According to r2SCAN+rVV10, monoclinic LuCI (C2/m) has an isolated-layer ionization energy IE (work function if metallic) of 4.31 eV, a vacuum level difference across the freestanding monolayer of 0.00 eV, a theoretical band gap increase from bulk to freestanding monolayer of 0.00 eV, a net magnetic moment per unit area of a freestanding monolayer of 0 μB per nm² and an exfoliation energy of 16.1 meV/Å^2.